Calculated properties

| Compound | Symmetry | Functional | B_0 [GPa] |
|---|---|---|---|
| ordered ZnSe0.25S0.25Te0.5 | I-4, No. 82 | Stillinger-Weber (force field) | 83 |